Calculated properties

compound  system  theory  remark  initial-state Zn 1s core-level shift (CLS) from the mean Zn binding energy in the defect-free film [eV]  defect-induced initial-state shift in the Zn 1s binding energy of the same atom [eV]
a-InGaZnO4 (cooling rate 270 K/ps)  Zn atom (bonded to 5 O; to 4 O without the defect; 2.97 Å from the defect) at interstitial H (charge -1; as H on metal; nearest metals Zn at 1.7 Å, Zn at 1.7 Å, Zn at 2.4 Å, Zn at 2.5 Å and Zn at 3.0 Å)  DFT (r2SCAN)  not checked against measurements; a learned potential made the glass; usually not the lowest form at this charge; without the cell's charged background, about 0.2 eV higher per unit of positive charge; with the core hole its sign may differ  -0.49  -0.21